Simulation summary

crystal, case, functional, remark, result
gas-phase dissociative electron attachment e⁻ + AlCl2(NEtMe) → AlCl2 + NEtMe⁻, -, CCSD(T)//ωB97X-D3(BJ), not checked against measurements, thermochemical threshold energy at 0 K 3.43 eV
amorphous InGaZnO4 with 6.9 OH per nm², "C atom (bonded to 2 H, C and S) of intact adsorbed EtSH, coverage 0.86 per nm²", r²SCAN ΔSCF on r²SCAN+rVV10 geometries, "not checked against measurements; one small patch, and a learned potential made the glass; the surface is metastable, as it has a lower form", "core-level C 1s binding-energy shift (relative to C bonded to 2 H, C and S in gaseous EtSH) -0.75 eV; initial-state part of the C 1s shift (relative to C bonded to 2 H, C and S in gaseous EtSH) 0.60 eV; final-state (screening) part of the C 1s shift (relative to C bonded to 2 H, C and S in gaseous EtSH) -1.35 eV"
bare Mo(110) surface, "C atom (in CH3; bonded to 3 H, and to 3 Mo of the surface) of the adsorbed product of the step GaMe3 → GaMe2* + Me*, coverage 0.89 per nm²", r²SCAN ΔSCF on r²SCAN+rVV10 geometries, "its lab check passed, but had no case like this; the product may have lower forms", "core-level C 1s binding energy (from the Fermi level, calibrated to one measured line) 284.20 eV"
"rearranged form of bare C54-TiSi2(001), after adsorbing 0.6 Cl per nm²", "reaction HCl(g) → Cl(surface) + 1/2 H2(g), 1.57 nm² cell", rev-vdW-DF2//r²SCAN+rVV10, "not checked against measurements; a rebuilt layer, which a real surface needn't reach", mean reaction energy (from zero up to this coverage) -1.75 eV